First-principles data

r²SCAN+SOC predicts that cubic Ir₇Cu (No. 225) (under biaxial strain of -3% in the (001) plane, other dimensions fixed) (remark: doubtful: the average over energy may be far from the value at the Fermi level itself, and can even change the other way) has a density of states N(E) averaged over approximately EF ± 0.2 eV of 1.051 states/eV per atom.
HSE06 gives tetragonal ZrCo₂Si₂ (No. 139) (under biaxial strain of +3% in the (100) plane, other dimensions fixed) a density of states N(E) averaged over approximately EF ± 0.2 eV of 0.298 states/eV per atom.
PBEsol+SOC gives tetragonal FeAs (iron arsenide) (No. 109) a density of states N(E) averaged over approximately EF ± 0.2 eV of 0.951 states/eV per atom, a largest local magnetic moment (spin contribution) of 1.796 Bohr magnetons and a magnitude of the largest atomic orbital magnetic moment of 0.031 Bohr magnetons. Measurements on FeAs (MnP type, Pnma) find an ordered moment of 0.5 μB (for Fe, double-helical magnetic order).
BLYP gives A15 RhNb₃ a density of states N(E) averaged over approximately EF ± 0.2 eV of 0.878 states/eV per atom.
r²SCAN+rVV10 predicts that Au2Se (P-3m1) has a density of states N(E) averaged over approximately EF ± 0.2 eV of 0.515 states/eV per atom and an average electron speed at the Fermi level of 8.688 10⁵ m/s.
AM05 predicts that monoclinic CoTaScSi₂ (No. 12) has a density of states N(E) averaged over approximately EF ± 0.2 eV of 0.664 states/eV per atom.
MS-PBEl predicts that hexagonal Ag₃Co₂Sc₃ (No. 189) has a density of states N(E) averaged over approximately EF ± 0.2 eV of 0.643 states/eV per atom.
optB88-vdW gives TiPdAl (P63/mmc) a density of states N(E) averaged over approximately EF ± 0.2 eV of 0.728 states/eV per atom.
r2SCAN gives monoclinic NiAu₃Mo (No. 15) a density of states N(E) averaged over approximately EF ± 0.2 eV of 0.801 states/eV per atom.
MN15-L gives trigonal TaHf₅SiC₃ (No. 156) a density of states N(E) averaged over approximately EF ± 0.2 eV of 0.454 states/eV per atom.
SG4 predicts that cubic Ti₃Ge (No. 223) has a density of states N(E) averaged over approximately EF ± 0.2 eV of 1.480 states/eV per atom, an arithmetic mean of the Voigt and Reuss shear moduli of 60.45 GPa, a Young's modulus (Voigt–Reuss–Hill average) of 157.7 GPa, a stiffness matrix element C11 of 237.5 GPa, a stiffness matrix element C12 of 82.99 GPa and a stiffness matrix element C44 of 51.27 GPa.
PBEsol gives ScVIr6 (P4/mmm) a density of states N(E) averaged over approximately EF ± 0.2 eV of 0.756 states/eV per atom.
LDA predicts that tetragonal Co₅Y₂P₂ (No. 123) has a density of states N(E) averaged over approximately EF ± 0.2 eV of 0.679 states/eV per atom, a spin polarization near the Fermi level of -34.35 % and a largest local magnetic moment (spin contribution) of 0.495 Bohr magnetons.
LDA gives rhombohedral VMoS₄ (No. 160) a density of states N(E) averaged over approximately EF ± 0.2 eV of 0.531 states/eV per atom.
LDA (VWN) gives PdCu4Ag (F-43m) a density of states N(E) averaged over approximately EF ± 0.2 eV of 0.409 states/eV per atom.
SOGGA11 gives rhombohedral BiTh (No. 166) a density of states N(E) averaged over approximately EF ± 0.2 eV of 0.974 states/eV per atom, an average electron speed at the Fermi level of 6.211 10⁵ m/s and a ΔE relative to the CsCl-type structure of 272.4 meV atom⁻¹.
r²SCAN+rVV10 gives rhombohedral NiPt₂Ge₃ (No. 160) a density of states N(E) averaged over approximately EF ± 0.2 eV of 0.523 states/eV per atom.
GAM predicts that In3Al2P5 (C2/m) (-1.2% biaxial strain in the (001) plane) has a density of states N(E) averaged over approximately EF ± 0.2 eV of 0.413 states/eV per atom.
rev-vdW-DF2 predicts that orthorhombic PdNO₂F₆ (No. 65) has a density of states N(E) averaged over approximately EF ± 0.2 eV of 0.672 states/eV per atom, a spin polarization near the Fermi level of -61.16 % and a largest local magnetic moment (spin contribution) of 0.366 Bohr magnetons.
optB88-vdW gives hexagonal PdGe (palladium monogermanide) (No. 194) a density of states N(E) averaged over approximately EF ± 0.2 eV of 0.428 states/eV per atom, an average electron speed at the Fermi level of 8.007 10⁵ m/s, an arithmetic mean of the Voigt and Reuss shear moduli of 24.66 GPa, a Young's modulus (Voigt–Reuss–Hill average) of 68.88 GPa, an energy relative to the Pnma phase of 71.40 meV atom⁻¹ and an isotropic Poisson ratio (VRH) of 0.397.
r2SCAN gives tetragonal Ru₈V (No. 139) a density of states N(E) averaged over approximately EF ± 0.2 eV of 1.134 states/eV per atom.
r2SCAN predicts that Ga4PAsSb2 (Cm) (+6.75% shear strain between [001] and [010]) (remark: doubtful: the k-mesh, or the interpolation on it, may be too coarse) has a density of states N(E) averaged over approximately EF ± 0.2 eV of 0.020 states/eV per atom.
LDA predicts that monoclinic ordered Hf₀.₅Ti₀.₅Si₀.₅Ge₀.₅ (No. 11) (+2.4% (001) biaxial strain) has a density of states N(E) averaged over approximately EF ± 0.2 eV of 0.396 states/eV per atom.
r2SCAN gives monoclinic Pd₂BaP₂ (No. 12) (at a pressure of 3 GPa) (remark: doubtful) a density of states N(E) averaged over approximately EF ± 0.2 eV of 0.387 states/eV per atom.
AM05 predicts that rhombohedral ZnIr₄Sc₃ (No. 166) has a density of states N(E) averaged over approximately EF ± 0.2 eV of 0.365 states/eV per atom.
r2SCAN predicts that monoclinic AlMn₃Te₆ (No. 6) (at a pressure of 4.5 GPa) has a density of states N(E) averaged over approximately EF ± 0.2 eV of 0.382 states/eV per atom, a spin polarization near the Fermi level of 40.59 % and a largest local magnetic moment (spin contribution) of 3.624 Bohr magnetons.
r2SCAN gives hexagonal Al₆Zn₂Fe (No. 189) (+0.5% (0001) biaxial strain) a density of states N(E) averaged over approximately EF ± 0.2 eV of 0.372 states/eV per atom, an E_strain of 0.509 meV atom⁻¹ and an average in-plane stress (tensile positive) of 1.185 GPa.
rMS-RPBEl predicts that CrPd3 (I4/mmm) (-2.4% biaxial strain in the (001) plane, other dimensions held) has a density of states N(E) averaged over approximately EF ± 0.2 eV of 1.137 states/eV per atom, a spin polarization near the Fermi level of 53.16 % and a largest local magnetic moment (spin contribution) of 3.162 Bohr magnetons.
r2SCAN gives tetragonal Pt₃Ni₅ (No. 119) a density of states N(E) averaged over approximately EF ± 0.2 eV of 1.154 states/eV per atom, a spin polarization near the Fermi level of -81.64 % and a largest local magnetic moment (spin contribution) of 0.895 Bohr magnetons.
HSEsol+SOC predicts that tetragonal ordered Hf₀.₂Zr₀.₈Zn (No. 123) (under uniaxial strain of -0.8% in the [100] direction) has a density of states N(E) averaged over approximately EF ± 0.2 eV of 0.186 states/eV per atom.
WC gives Ti3MoAl2 (P4/mmm) a density of states N(E) averaged over approximately EF ± 0.2 eV of 0.655 states/eV per atom.
LDA predicts that tetragonal NiLaAs₂ (No. 129) has a density of states N(E) averaged over approximately EF ± 0.2 eV of 0.735 states/eV per atom.